Computed values

the gas-phase dissociative ionization e⁻ + HfCpBr → HfCp⁺ + Br + 2 e⁻ by ωB97M-V//ωB97X-D3(BJ) (remark: not checked against measurements; a ground state's spin is unsure; spin-contaminated) -> thermochemical threshold Eth(0 K) 10.72 eV